## orthorhombic TiMoSi2 (Pmc2_1)
r2SCAN results
V/N: 14 Å³ per atom

## Sc2Fe3Ru (P63/mmc)
r2SCAN results
net magnetic moment μ: 1.0 μB/atom

## PdAs2S4 (Pca21)
r2SCAN+rVV10 results
calculated density: 4.18 g cm⁻³
ΔE vs. competing phases: 8 meV/atom
crystal binding energy relative to isolated atoms: 3.52 eV per atom

## cubic Y3WN5 (P-43m)
r2SCAN results
net magnetic moment μ: 0.0 μB/atom

## ZnMn2WO6 (R3)
r2SCAN+U+rVV10 results
shear modulus: 58 GPa
tensile modulus: 154 GPa

## hexagonal In2O (P6_222)
r2SCAN results
net magnetic moment μ: 0.0 μB/atom

## monoclinic Cu8Cr4Ge7O24 (P2/m)
r2SCAN+U results
shear modulus: 48 GPa
tensile modulus: 128 GPa

## monoclinic Fe3O4 (P2_1/m)
r2SCAN+U results
shear modulus: 61 GPa
tensile modulus: 164 GPa
experimental value: Fe3O4 (cubic, Fd-3m): Young's modulus 230 GPa (polycrystal, 293 K); Fe3O4 (magnetite, inverse spinel, Fd-3m): shear modulus 60.3 GPa (single crystal, VRH average from single-crystal constants, GHz ultrasonic interferometry)

## hexagonal Mn3CoIr4 (P6_3/mmc)
r2SCAN results
spin-spiral stabilization energy relative to the most stable collinear configuration: 0.0 meV per magnetic atom
spin rotation per unit length along the spiral propagation direction: 0 ° per nm
canting angle from collinear alignment of the spin spiral's closest spins that rotate relative to each other: 0.00 °

## monoclinic RhZrSbSe5 (C2/m)
r2SCAN+rVV10 results
calculated density: 6.11 g cm⁻³
ΔE vs. competing phases: 89 meV/atom
crystal binding energy relative to isolated atoms: 4.31 eV per atom
density of states at the Fermi energy: 0.27 per eV per atom

## orthorhombic Na2CuO2 (Cmc2_1)
r2SCAN+U results
V/N: 12 Å³ per atom

## rhombohedral Zr5C4Sb (R-3m)
r2SCAN results
compression modulus: 179 GPa

## orthorhombic NaNi3O6 (Cmcm)
r2SCAN+U+rVV10 results
remark: the magnetic order is undecided
maximum local moment m_max: 0.92 μ_B
magnetization: 0.00 T
E(lowest non-FM order) − E(FM): 0.0 meV per magnetic atom

## trigonal Al3C (P-3m1)
r2SCAN results
ΔH_f: 0.1 eV per atom

## Bi2RuO5 (P1)
r2SCAN+rVV10 results
ΔH_f: -1.3 eV per atom

## trigonal Mn2IrO6 (P-31m)
r2SCAN+U results
calculated density: 7.68 g cm⁻³
ΔE vs. competing phases: 42 meV/atom
density of states at the Fermi energy: 0.17 per eV per atom

## Ba5TeS4 (P63/mmc)
derived from the RPA on formation and cohesion (on r2SCAN's orbitals) results
heat released on formation per unit weight in the random phase approximation: 2.395 kJ/g

## BaMgMnN2 (P4/nmm)
r2SCAN results
V/N: 17 Å³ per atom

## rhombohedral TiNbN2 (R-3m)
r2SCAN results
calculated density: 6.94 g cm⁻³
ΔE vs. competing phases: 99 meV/atom
crystal binding energy relative to isolated atoms: 6.71 eV per atom
density of states at the Fermi energy: 0.41 per eV per atom

## trigonal Al2N (P3m1)
r2SCAN results
V/N: 13 Å³ per atom

## tetragonal Zr2Ir3Pt3 (P4mm), (001) slab
r2SCAN results
surface formation energy: 2.3 J/m^2

## rhombohedral CaIn2Sb2 (R-3m)
r2SCAN+rVV10 results
compression modulus: 44 GPa

## cubic BaFe6O10 (Fm-3)
r2SCAN+U results
V/N: 17 Å³ per atom

## Ga2TiS5 (Pnma)
r2SCAN+rVV10 results
calculated minimum vertical gap between the valence and conduction bands: 1.06 eV